DFT results

compound	space group	functional	density [g/cm³]	energy above competing phases [meV/atom]	cohesive energy [eV/atom]	states at Fermi level [per eV per atom]
Ni5GeSb	Cmcm	r²SCAN	8.41	68	4.39	0.68